When the reaction P-O + HCl → P-Cl + H-O of one molecule with one P-O bond in BPSG oxide with atomic ratios B/Si = 3/14 and P/Si = 2/14 (simulation cell Si28B6P4O75) (reacted state of one typical bond of 1.56 Å, first shell of 4 O around the attacked P and 1 P + 1 Si around the departing O, whose bond angle is 138°) is calculated with r²SCAN+rVV10 (remark: the glass is a bond-switching model), the d(P–O) between the attacked and leaving atoms is 3.25 Å, the interatomic distance from the attacked P center to the Cl of the reacting molecule is 1.96 Å, the Cl(molecule)–H(transferred) distance is 3.14 Å and the d(O_leaving–H_transferred) is 0.97 Å.